Simulation summary

Substitutional Sb on the C site (SbC) in 4H-SiC (4H structure, h site of the C sublattice, defect charge +1, 1 × 10^20 defects per cm³, scattering by free carriers omitted) was studied in PBEsol (partly with r²SCAN force constants) + T-matrix and Boltzmann transport (remark: the same calculation in r2SCAN missed its lab check on dopants that give free carriers; from a small supercell, whose images affect the defect strongly), where its mean phonon-defect scattering rate from the mass change alone (2 THz) equals 1.7 ns⁻¹, its mean phonon-defect scattering rate from the mass change alone (3 THz) equals 15 ns⁻¹, its mean phonon-defect scattering rate from the mass change alone (4 THz) equals 130 ns⁻¹, its mean phonon-defect scattering rate from the mass change alone (6 THz) equals 210 ns⁻¹, its mean phonon-defect scattering rate from the mass change alone (8 THz) equals 70 ns⁻¹ and its mean phonon-defect scattering rate from the mass change alone (12 THz) equals 83 ns⁻¹.